First-principles data

GeSb₂Se₄ (I-4m2); DFT (PBEsol); lowest optical phonon at the zone centre (negative if imaginary) -107.8 cm⁻¹
Ge₅Si (P3m1), 1.5 GPa; GW (G₀W₀@PBE); theoretical band gap 0.71 eV
TiW (Cmmm), under biaxial strain of +2% in the (001) plane, other dimensions fixed; DFT (PBEsol); lowest optical phonon at the zone centre (negative if imaginary) 146.1 cm⁻¹
HfWO4 (P21), +4.5% shear strain between [100] and [010]; DFT (PBEsol) (remark: doubtful: the gap is so narrow that the bands may be crossed or inverted); theoretical band gap 0.04 eV
Al₆AsSb₅ (Cm); r2SCAN meta-GGA; mean electron effective mass 0.18 electron masses
Mn3S4 (Fd-3m), +3.6% biaxial strain in the (111) plane; DFT (PBE); net magnetic moment 0.44 μB per atom
GeSSe (P63mc); PBE+D3(BJ); lowest optical phonon at the zone centre (negative if imaginary) 26.41 cm⁻¹
LaScTa2O8 (Cm), +1% uniaxial strain along [100]; BLYP (remark: doubtful); hole mass (harmonic mean over directions) 4.572 m_e
L12-ordered Cu₃Ag, biaxially strained by +1% in the (001) plane; AM05 (remark: doubtful); mean Fermi velocity 8.769 10⁵ m/s
Fe3AsO4F3 (R3); r2SCAN meta-GGA; largest spin moment on one atom 3.630 μB
GaN (P-6m2); vdW-DF-C09 (remark: doubtful: it relaxed to a cell whose proportions differ from the given one's by over 8%); lowest optical phonon at the zone centre (negative if imaginary) -182.5 cm⁻¹
FeCo2Ni (Cmmm); DFT (PBE); longest distance from Fe to its first shell of neighbours 2.508 Å